r2SCAN+rVV10 with HSE06 band edges gives CuAlS2(110)/Ta3N5(001) a valence offset (film less substrate) of 0.847 eV and a conduction offset (film less substrate) of 1.75 eV.

r2SCAN+rVV10 with HSE06 band edges predicts that F-43m CuI(110) on C2/m As2Te3(201) has a valence offset (film less substrate) of -0.0485 eV and a conduction offset (film less substrate) of 1.84 eV.

r2SCAN+rVV10 predicts that Nb(110)/lithium niobate-type LiTaO3(10−10) (remark: this method failed a lab check: a work of adhesion's change between two substrates) has a work of separation of 2.07 J/m², a work of adhesion (at most twice the metal's surface energy) of 2.07 J/m² and a contact angle of 99.5 degrees.

r2SCAN+rVV10 predicts that Zr(0001) on top of V(110), fit 3 has a work of separation of 4.17 J/m², a shortest distance across of 2.61 Å and a contact potential of -0.642 eV.

r2SCAN+rVV10 with HSE06 band edges gives perovskite CaSnO3(010)/SrZnF4(001) a valence offset (film less substrate) of 1.64 eV and a conduction offset (film less substrate) of -1.81 eV.

r2SCAN+rVV10 predicts that LaZn(110) on top of SrO(100), fit 2 (remark: this method failed a lab check: work of separation) has a work of separation of 0.888 J/m².

r2SCAN+rVV10 with HSE06 band edges predicts that Fm-3m LiF(100) on I41/amd CaCrO4(101) has a valence offset (film less substrate) of -2.49 eV and a conduction offset (film less substrate) of 5.79 eV.

r2SCAN+rVV10 with HSE06 band edges gives LaCrO3(001)/CdP2(100) a valence offset (film less substrate) of -1.42 eV and a conduction offset (film less substrate) of 0.867 eV.

r2SCAN+rVV10 with HSE06 band edges predicts that cubic ZnS(110)/Gd2O3(110) (remark: 4f levels left out) has a valence offset (film less substrate) of 1.58 eV and a conduction offset (film less substrate) of -0.412 eV.

r2SCAN+rVV10 predicts that TiAl(110) on top of InSe(0001) [P-6m2] (remark: this method failed a lab check: work of separation) has a work of separation of 1.18 J/m².

r2SCAN+rVV10 predicts that BaNb2O6(010) on top of AgAuF4(110) has a work of separation of 0.931 J/m², a shortest distance across of 2.19 Å and an interface dipole of 0.277 eV.

r2SCAN+rVV10 with HSE06 band edges gives MnAs(10-10)/MgO(100) (remark: this method failed a lab check: a barrier's change between two metals on one substrate) an electron barrier of 4.85 eV and a hole barrier of 1.84 eV.

r2SCAN+rVV10 with HSE06 band edges predicts that SnO2(110)/RuSb2(101) has a valence offset (film less substrate) of -2.93 eV and a conduction offset (film less substrate) of -0.595 eV.

r2SCAN gives GaN covered by amorphous GaLaO3 (remark: a learned potential made the glass) an insulator density of 5.61 g/cm³ and an insulator's optical permittivity of 3.74.

r2SCAN+rVV10 predicts that Fm-3m Pt(111) on P63/mmc Ti3Al(0001), fit 2 has a work of separation of 5.94 J/m², a shortest distance across of 2.40 Å and a contact potential of 1.52 eV.

r2SCAN+rVV10 with HSE06 band edges gives MgO(100)/FeGa3(101), fit 2 a valence offset (film less substrate) of -3.13 eV and a conduction offset (film less substrate) of 2.64 eV.